According to DFT-r2SCAN, Ti5Te [P-62m, no. 189] has a DOS(EF) of 1.03 per eV per atom.

At the DFT-r2SCAN level, Sr2AgGa4Ge3 [P-4m2] shows a ρλ figure of merit along the worst transport axis of 117 ×10⁻¹⁶ Ω m².

According to DFT-r2SCAN, NbRhPtCu [I-4m2] has a computed band gap with SOC of 0.00 eV.

At the DFT-r2SCAN level, AgSr2O2F2 [I4/mmm, no. 139] shows a R at λ = 450 nm of 4 %, a R at λ = 550 nm of 7 %, a R at λ = 633 nm of 46 % and a R at λ = 650 nm of 49 %.

At the DFT-r2SCAN level, IrLaGe [I4_1md, no. 109] shows a bare intraband plasma frequency ħω_p of 2.36 eV, a first (lowest) plasmon energy of 14.04 eV, an absorptance averaged over the solar spectrum in the opaque limit of 46 %, a fraction of daylight transmitted by a 10-nm-thick film of 25 %, a spectral width of the indefinite-permittivity range of 0.00 eV and an interband ε2 averaged over 800–2500 nm of 40.

According to DFT-r2SCAN, RhFe4Nb [F-43m, no. 216] has a saturation magnetic polarisation Js of 1.47 T and a Fermi-level spin polarization of -61 %.

At the DFT-r2SCAN level, RhBi2CaO6 [P2_1/c, no. 14] shows an average Bader charge of Ca of 1.59 e, an average Bader charge of Bi of 1.90 e, an average Bader charge of Rh of 1.58 e and an average Bader charge of O of -1.16 e.

At the r2SCAN+rVV10 level, Bi2AuPu [P4/nmm, no. 129] shows a density of states at the Fermi level with spin-orbit coupling of 0.83 per eV per atom.

According to r2SCAN+rVV10, La6As2P3Se [C2/m, no. 12] has a ρλ figure of merit along the worst transport axis of 46.7 ×10⁻¹⁶ Ω m².

According to DFT-r2SCAN, AgCu5 [Cmmm, no. 65] has a plasma frequency of 8.60 eV, a √⟨v_F²⟩ of 11.2 ×10⁵ m/s, a ρλ of 7.76 ×10⁻¹⁶ Ω m², a ħω_p,min of 8.44 eV, a maximum plasma frequency of 8.87 eV and a resistivity scaling figure of merit ρλ for the best axis of 7.62 ×10⁻¹⁶ Ω m².

At the DFT-r2SCAN level, Bi2S3O12 [R-3, no. 148] shows an electron eff. mass (ab plane) of 4.4 m0 and a me* along c of 5.1 m0.

According to r2SCAN+rVV10, NpCrRb2Se4 [P2/m, no. 10] has a heat of formation of -1.38 eV atom⁻¹.